alpha-Al$_{2}$O$_{3}$, interstitial Ta atom (Ta$_{i}$), ground-state structure at each charge state q by HSE06 (remark: the supercell may bias an open shell's anisotropy; not checked against measurements) -> hydrostatic strain-induced shift in formation energy for charge state q = +1 at ΔV/V = -1.5%, with E$_{F}$ at the valence band maximum 554 meV, hydrostatic strain-induced shift in formation energy for charge state q = +1 at ΔV/V = +1.5%, with E$_{F}$ at the valence band maximum -544 meV, change in defect formation energy at -2% biaxial strain in the (001) plane for charge state +1, with the Fermi level at the VBM 1198 meV, change in defect formation energy at +2% biaxial strain in the (001) plane for charge state +1, with the Fermi level at the VBM -928 meV, strain-induced shift in formation energy for charge state q = +1 with E$_{F}$ at the valence band maximum, uniaxial stress along [100], ε = -1% 203 meV, strain-induced shift in formation energy for charge state q = +1 with E$_{F}$ at the valence band maximum, uniaxial stress along [100], ε = +1% -173 meV
wurtzite ZnO [P6$_{3}$mc, no. 186], Ag–Na complex (Ag$_{Zn}$–Na$_{Zn}$), ground-state structure at each charge state q by HSE06 (remark: the pair may not be bound; not checked against measurements) -> hydrostatic strain-induced shift in formation energy for charge state q = -2 at ΔV/V = -1.5%, with E$_{F}$ at the valence band maximum 166 meV, hydrostatic strain-induced shift in formation energy for charge state q = -2 at ΔV/V = +1.5%, with E$_{F}$ at the valence band maximum -172 meV, change in defect formation energy at -2% biaxial strain in the (001) plane for charge state -2, with the Fermi level at the VBM 209 meV, change in defect formation energy at +2% biaxial strain in the (001) plane for charge state -2, with the Fermi level at the VBM -310 meV, E$_{form}$(ε = -1%) − E$_{form}$(ε = 0), uniaxial σ ∥ [100], q = -2, E$_{F}$ = E$_{V}$, lowest-energy orientation -2 meV, E$_{form}$(ε = +1%) − E$_{form}$(ε = 0), uniaxial σ ∥ [100], q = -2, E$_{F}$ = E$_{V}$, lowest-energy orientation -74 meV
m-ZrO$_{2}$, Al–Ge complex (Al$_{Zr}$–Ge$_{Zr}$), ground-state structure at each charge state q by HSE06 (remark: not checked against measurements) -> hydrostatic strain-induced shift in formation energy for charge state q = -3 at ΔV/V = -1.5%, with E$_{F}$ at the valence band maximum 137 meV, hydrostatic strain-induced shift in formation energy for charge state q = -3 at ΔV/V = +1.5%, with E$_{F}$ at the valence band maximum -84 meV, change in defect formation energy at -2% biaxial strain in the (001) plane for charge state -3, with the Fermi level at the VBM 196 meV, change in defect formation energy at +2% biaxial strain in the (001) plane for charge state -3, with the Fermi level at the VBM -176 meV, strain-induced shift in formation energy for charge state q = -3 with E$_{F}$ at the valence band maximum, uniaxial stress along [100], ε = -1% 166 meV, strain-induced shift in formation energy for charge state q = -3 with E$_{F}$ at the valence band maximum, uniaxial stress along [100], ε = +1% -162 meV
monoclinic HfO$_{2}$ [P2$_{1}$/c, no. 14], interstitial Rh atom (Rh$_{i}$), ground-state structure at each charge state q by HSE06 (remark: the supercell may bias an open shell's anisotropy; not checked against measurements) -> hydrostatic strain-induced shift in formation energy for charge state q = +2 at ΔV/V = -1.5%, with E$_{F}$ at the valence band maximum 161 meV, hydrostatic strain-induced shift in formation energy for charge state q = +2 at ΔV/V = +1.5%, with E$_{F}$ at the valence band maximum -186 meV, change in defect formation energy at -2% biaxial strain in the (001) plane for charge state +2, with the Fermi level at the VBM 236 meV, change in defect formation energy at +2% biaxial strain in the (001) plane for charge state +2, with the Fermi level at the VBM -281 meV, strain-induced shift in formation energy for charge state q = +2 with E$_{F}$ at the valence band maximum, uniaxial stress along [100], ε = -1% 19 meV, strain-induced shift in formation energy for charge state q = +2 with E$_{F}$ at the valence band maximum, uniaxial stress along [100], ε = +1% -25 meV
diamond cubic Si [Fd-3m], Au on Si's site next to a vacancy of Si, in its lowest form at each charge by HSE06 -> hydrostatic strain-induced shift in formation energy for charge state q = -1 at ΔV/V = -1.5%, with E$_{F}$ at the valence band maximum -313 meV, hydrostatic strain-induced shift in formation energy for charge state q = -1 at ΔV/V = +1.5%, with E$_{F}$ at the valence band maximum 292 meV, change in defect formation energy at -2% biaxial strain in the (001) plane, most favorable orientation, charge state -1, Fermi level at the VBM -654 meV, change in defect formation energy at +2% biaxial strain in the (001) plane, most favorable orientation, charge state -1, Fermi level at the VBM 288 meV, E$_{form}$(ε = -1%) − E$_{form}$(ε = 0), uniaxial σ ∥ [110], q = -1, E$_{F}$ = E$_{V}$, lowest-energy orientation -260 meV, E$_{form}$(ε = +1%) − E$_{form}$(ε = 0), uniaxial σ ∥ [110], q = -1, E$_{F}$ = E$_{V}$, lowest-energy orientation 10 meV
4H-SiC [P6$_{3}$mc, no. 186], P–S complex (P$_{Si}$–S$_{C}$), ground-state structure at each charge state q by HSE06 (remark: not checked against measurements) -> hydrostatic strain-induced shift in formation energy for charge state q = +1 at ΔV/V = -1.5%, with E$_{F}$ at the valence band maximum 211 meV, hydrostatic strain-induced shift in formation energy for charge state q = +1 at ΔV/V = +1.5%, with E$_{F}$ at the valence band maximum -208 meV, change in defect formation energy at -2% biaxial strain in the (001) plane for charge state +1, with the Fermi level at the VBM 640 meV, change in defect formation energy at +2% biaxial strain in the (001) plane for charge state +1, with the Fermi level at the VBM -490 meV, E$_{form}$(ε = -1%) − E$_{form}$(ε = 0), uniaxial σ ∥ [100], q = +1, E$_{F}$ = E$_{V}$, lowest-energy orientation 128 meV, E$_{form}$(ε = +1%) − E$_{form}$(ε = 0), uniaxial σ ∥ [100], q = +1, E$_{F}$ = E$_{V}$, lowest-energy orientation -106 meV
quartz (SiO$_{2}$) [P3$_{2}$21, no. 154], Sn–O complex (Sn$_{Si}$–O$_{i}$), ground-state structure at each charge state q by HSE06 (remark: the supercell may bias an open shell's anisotropy; not checked against measurements) -> hydrostatic strain-induced shift in formation energy for charge state q = +2 at ΔV/V = -1.5%, with E$_{F}$ at the valence band maximum 64 meV, hydrostatic strain-induced shift in formation energy for charge state q = +2 at ΔV/V = +1.5%, with E$_{F}$ at the valence band maximum -52 meV, change in defect formation energy at -2% biaxial strain in the (001) plane for charge state +2, with the Fermi level at the VBM 124 meV, change in defect formation energy at +2% biaxial strain in the (001) plane for charge state +2, with the Fermi level at the VBM -80 meV, E$_{form}$(ε = -1%) − E$_{form}$(ε = 0), uniaxial σ ∥ [100], q = +2, E$_{F}$ = E$_{V}$, lowest-energy orientation -19 meV, E$_{form}$(ε = +1%) − E$_{form}$(ε = 0), uniaxial σ ∥ [100], q = +2, E$_{F}$ = E$_{V}$, lowest-energy orientation -45 meV
cubic Y$_{2}$O$_{3}$, N–N complex (N$_{O}$–N$_{O}$), ground-state structure at each charge state q by HSE06 (remark: the supercell may bias an open shell's anisotropy; not checked against measurements) -> hydrostatic strain-induced shift in formation energy for charge state q = +3 at ΔV/V = -1.5%, with E$_{F}$ at the valence band maximum 173 meV, hydrostatic strain-induced shift in formation energy for charge state q = +3 at ΔV/V = +1.5%, with E$_{F}$ at the valence band maximum -179 meV, change in defect formation energy at -2% biaxial strain in the (001) plane, most favorable orientation, charge state +3, Fermi level at the VBM 133 meV, change in defect formation energy at +2% biaxial strain in the (001) plane, most favorable orientation, charge state +3, Fermi level at the VBM -211 meV, E$_{form}$(ε = -1%) − E$_{form}$(ε = 0), uniaxial σ ∥ [110], q = +3, E$_{F}$ = E$_{V}$, lowest-energy orientation -3 meV, E$_{form}$(ε = +1%) − E$_{form}$(ε = 0), uniaxial σ ∥ [110], q = +3, E$_{F}$ = E$_{V}$, lowest-energy orientation -57 meV
α-quartz GeO$_{2}$ [P3$_{1}$21, no. 152], Hf–vacancy complex (Hf$_{Ge}$–V$_{Ge}$), ground-state structure at each charge state q by HSE06 (remark: the supercell may bias an open shell's anisotropy; depends on the cell's size; not checked against measurements) -> hydrostatic strain-induced shift in formation energy for charge state q = -1 at ΔV/V = -1.5%, with E$_{F}$ at the valence band maximum 6 meV, hydrostatic strain-induced shift in formation energy for charge state q = -1 at ΔV/V = +1.5%, with E$_{F}$ at the valence band maximum -9 meV, change in defect formation energy at -2% biaxial strain in the (001) plane for charge state -1, with the Fermi level at the VBM 75 meV, change in defect formation energy at +2% biaxial strain in the (001) plane for charge state -1, with the Fermi level at the VBM -87 meV, E$_{form}$(ε = -1%) − E$_{form}$(ε = 0), uniaxial σ ∥ [100], q = -1, E$_{F}$ = E$_{V}$, lowest-energy orientation -83 meV, E$_{form}$(ε = +1%) − E$_{form}$(ε = 0), uniaxial σ ∥ [100], q = -1, E$_{F}$ = E$_{V}$, lowest-energy orientation -121 meV
cubic diamond (C), Al–Mg complex (Al$_{C}$–Mg$_{C}$), ground-state structure at each charge state q by HSE06 -> hydrostatic strain-induced shift in formation energy for charge state q = +1 at ΔV/V = -1.5%, with E$_{F}$ at the valence band maximum 741 meV, hydrostatic strain-induced shift in formation energy for charge state q = +1 at ΔV/V = +1.5%, with E$_{F}$ at the valence band maximum -728 meV, change in defect formation energy at -2% biaxial strain in the (001) plane, most favorable orientation, charge state +1, Fermi level at the VBM 1854 meV, change in defect formation energy at +2% biaxial strain in the (001) plane, most favorable orientation, charge state +1, Fermi level at the VBM -1481 meV, E$_{form}$(ε = -1%) − E$_{form}$(ε = 0), uniaxial σ ∥ [110], q = +1, E$_{F}$ = E$_{V}$, lowest-energy orientation 400 meV, E$_{form}$(ε = +1%) − E$_{form}$(ε = 0), uniaxial σ ∥ [110], q = +1, E$_{F}$ = E$_{V}$, lowest-energy orientation -447 meV
zircon-type HfSiO$_{4}$, B–Ti complex (B$_{Si}$–Ti$_{Hf}$), ground-state structure at each charge state q by HSE06 (remark: the pair may not be bound; the supercell may bias an open shell's anisotropy; not checked against measurements) -> hydrostatic strain-induced shift in formation energy for charge state q = -3 at ΔV/V = -1.5%, with E$_{F}$ at the valence band maximum 28 meV, hydrostatic strain-induced shift in formation energy for charge state q = -3 at ΔV/V = +1.5%, with E$_{F}$ at the valence band maximum -56 meV, change in defect formation energy at -2% biaxial strain in the (001) plane for charge state -3, with the Fermi level at the VBM -18 meV, change in defect formation energy at +2% biaxial strain in the (001) plane for charge state -3, with the Fermi level at the VBM -180 meV, E$_{form}$(ε = -1%) − E$_{form}$(ε = 0), uniaxial σ ∥ [100], q = -3, E$_{F}$ = E$_{V}$, lowest-energy orientation -15 meV, E$_{form}$(ε = +1%) − E$_{form}$(ε = 0), uniaxial σ ∥ [100], q = -3, E$_{F}$ = E$_{V}$, lowest-energy orientation -51 meV
wurtzite AlN [P63mc], Mg on Al's site next to Zn on Al's site, in its lowest form at each charge by HSE06 (remark: not checked against measurements) -> hydrostatic strain-induced shift in formation energy for charge state q = -1 at ΔV/V = -1.5%, with E$_{F}$ at the valence band maximum 174 meV, hydrostatic strain-induced shift in formation energy for charge state q = -1 at ΔV/V = +1.5%, with E$_{F}$ at the valence band maximum -175 meV, change in defect formation energy at -2% biaxial strain in the (001) plane for charge state -1, with the Fermi level at the VBM 633 meV, change in defect formation energy at +2% biaxial strain in the (001) plane for charge state -1, with the Fermi level at the VBM -682 meV, E$_{form}$(ε = -1%) − E$_{form}$(ε = 0), uniaxial σ ∥ [100], q = -1, E$_{F}$ = E$_{V}$, lowest-energy orientation 117 meV, E$_{form}$(ε = +1%) − E$_{form}$(ε = 0), uniaxial σ ∥ [100], q = -1, E$_{F}$ = E$_{V}$, lowest-energy orientation -127 meV